DFT results

Ta2GaC MAX phase [P63/mmc], Bi substituting for Ta, 1 in 16
functional: PBEsol
density of states within about 0.4 eV of the Fermi level: 0.361 states/eV per atom

In2GeSTe2 [Fmm2]
functional: PBEsol
density of states within about 0.4 eV of the Fermi level: 0.385 states/eV per atom

Pd5Al2 [C2/c]
functional: AM05
density of states within about 0.4 eV of the Fermi level: 0.392 states/eV per atom

(010)-oriented triclinic Cd1 Cs1 Li1 O2 surface [P-1, no. 2], 5.6 Å film
functional: HSEsol
electron affinity: 1.8 eV

(100)-oriented monoclinic O3 Sr1 Tc1 surface [C2/m, no. 12], 12.2 Å film
functional: HISS
electron affinity: 2.5 eV

(101)-oriented tetragonal Al1 Mo2 Ti3 surface [P4/mmm, no. 123], 12.1 Å film
functional: r2SCAN
density of states within about 0.2 eV of the Fermi level: 1.009 states/eV per atom

tetragonal Cr3 V1 [P4/mmm, no. 123]
functional: HISS
density of states within about 0.4 eV of the Fermi level: 0.422 states/eV per atom

tetragonal Cd2 La2 O2 P1 Sb1 [P4mm, no. 99], N$_{\mathrm{O}}$ defect, 1 in 8
functional: r2SCAN
lattice constant a: 4.258 Å
lattice constant c: 9.639 Å
mean distance from the doped site to its 4 nearest neighbours: 2.361 Å
change in volume per atom: 1.526 %